Simulation summary

1. double perovskite Y2CoRuO6(010) surface, outermost layer 2 O, subsurface Y: r²SCAN+U isotropic surface stress f (tensile positive) 0.5 N/m
2. BiRhGeO6(10-10) surface (P-31c, No. 163), outermost layer half a layer of Bi2O4, subsurface RhGe: r2SCAN meta-GGA isotropic surface stress f (tensile positive) -0.8 N/m
3. corundum-type Ti2O3(0001) surface (R-3c, No. 167), outermost layer Ti, subsurface 3 O: r2SCAN meta-GGA isotropic surface stress f (tensile positive) -0.1 N/m
4. TbAg2In (Fm-3m), (110) surface, ending in TbAg2In over TbAg2In: r2SCAN meta-GGA isotropic surface stress f (tensile positive) 1.6 N/m
5. Ca3SnS4 (P4/mmm), (111) surface, ending in half a plane of SnS over CaS: r2SCAN meta-GGA isotropic surface stress f (tensile positive) 0.6 N/m
6. Y6In2C(111) surface (Fm-3m, No. 225), outermost layer Y3In, subsurface C: r2SCAN meta-GGA isotropic surface stress f (tensile positive) 1.1 N/m
7. CaFe2O4-type BaDy2S4(100) surface, outermost layer Ba, subsurface S: r²SCAN+rVV10 (remark: 4f levels left out) isotropic surface stress f (tensile positive) -0.1 N/m
8. chalcopyrite ZnSnAs2(101) surface (I-42d, No. 122), outermost layer half a layer of As, subsurface Zn: r²SCAN+rVV10 isotropic surface stress f (tensile positive) 1.2 N/m
9. BaIr2O6(0001) surface (P-31m, No. 162), outermost layer half a layer of Ba, subsurface 3 O: r2SCAN meta-GGA isotropic surface stress f (tensile positive) -0.5 N/m
10. BiMnVO5(113) surface (P-1, No. 2), outermost layer Bi0.5O (out of BiMnVO5), subsurface half a layer of BiMnVO5, Bi0.5MnVO4 (out of BiMnVO5) and BiMnVO5: r²SCAN+U isotropic surface stress f (tensile positive) 0.6 N/m
11. SrMg2Ir(100) surface (Cmcm, No. 63), outermost layer SrMg2Ir, subsurface SrMg2Ir: r2SCAN meta-GGA isotropic surface stress f (tensile positive) 0.8 N/m
12. C14H10Li2O6 (P21/c), (10-2) surface, ending in H over H and 2 C: r²SCAN+rVV10 isotropic surface stress f (tensile positive) 0.0 N/m
13. NaCl-type PaN(111) surface, outermost layer half a layer of N, subsurface Pa: r2SCAN meta-GGA isotropic surface stress f (tensile positive) 1.0 N/m
14. KNiCl3(11-20) surface (P63cm, No. 185), outermost layer KCl, subsurface 2 Cl: r²SCAN+U isotropic surface stress f (tensile positive) 0.2 N/m
15. BaWS4(011) surface (P21/c, No. 14), outermost layer S, subsurface S, Ba, W and S: r²SCAN+rVV10 isotropic surface stress f (tensile positive) 0.6 N/m
16. ordered W0.25Mo0.75(110) surface (Fm-3m, No. 225), outermost layer WMo3, subsurface WMo3: r2SCAN meta-GGA isotropic surface stress f (tensile positive) 3.5 N/m
17. Zr3P(001) surface (P42/n, No. 86), outermost layer Zr (out of ZrP), subsurface P (out of ZrP), Zr, Zr, Zr, Zr, ZrP, ZrP and Zr: r2SCAN meta-GGA isotropic surface stress f (tensile positive) 1.6 N/m
18. TmOsB4 (Pbam), (010) surface, ending in 2 B over Tm: r2SCAN meta-GGA isotropic surface stress f (tensile positive) 2.3 N/m
19. Al2IrO6(100) surface (P42/mnm, No. 136), outermost layer 3 O, subsurface Al2Ir: r2SCAN meta-GGA isotropic surface stress f (tensile positive) 1.1 N/m
20. hexagonal delafossite CuScO2(21-30) surface, outermost layer CuO2, subsurface 2 Sc: r2SCAN meta-GGA isotropic surface stress f (tensile positive) 0.1 N/m
21. Pd5ZnSe(100) surface (P4/mmm, No. 123), outermost layer half a layer of Pd2Zn, subsurface Pd3Se: r2SCAN meta-GGA isotropic surface stress f (tensile positive) 1.0 N/m
22. YbZnIn (P63/mmc), (0001) surface, ending in half a plane of Yb over ZnIn: r2SCAN meta-GGA isotropic surface stress f (tensile positive) 0.0 N/m
23. Nb3P(100) surface (P42/n, No. 86), outermost layer Nb, subsurface P: r2SCAN meta-GGA isotropic surface stress f (tensile positive) 1.9 N/m
24. La2AuSn2(001) surface (C2/m, No. 12), outermost layer La, subsurface Sn: r2SCAN meta-GGA isotropic surface stress f (tensile positive) 1.5 N/m
25. CuCdAlTe3(010) surface (Cm, No. 8), outermost layer CuCdAlTe3, subsurface CuCdAlTe3: r²SCAN+rVV10 isotropic surface stress f (tensile positive) 0.4 N/m
26. CaPb2UO6(001) surface (P21/c, No. 14), outermost layer PbO, subsurface O: r2SCAN meta-GGA isotropic surface stress f (tensile positive) -0.5 N/m
27. Hf2Ta2Al3(10-11) surface (P6/mmm, No. 191), outermost layer half a layer of Al, subsurface Ta: r2SCAN meta-GGA isotropic surface stress f (tensile positive) 2.5 N/m
28. TiTe(10-10) surface (P63/mmc, No. 194), outermost layer Te, subsurface 2 Ti: r2SCAN meta-GGA isotropic surface stress f (tensile positive) 0.2 N/m
29. GaTi8N4(310) surface (I4/m, No. 87), outermost layer Ti, subsurface Ti: r2SCAN meta-GGA isotropic surface stress f (tensile positive) 1.5 N/m
30. KBi2CuS4 (Cmc21), (100) surface, ending in half a plane of KBi2CuS4 over KBi2CuS4: r2SCAN meta-GGA isotropic surface stress f (tensile positive) -0.2 N/m
31. CdZn4S5 (P3m1), (11-20) surface, ending in CdZn4S5 over CdZn4S5: r2SCAN meta-GGA isotropic surface stress f (tensile positive) 0.3 N/m
32. Ag2MgGeS4(010) surface (Pmn21, No. 31), outermost layer Ag2S2, subsurface GeS: r2SCAN meta-GGA isotropic surface stress f (tensile positive) 0.1 N/m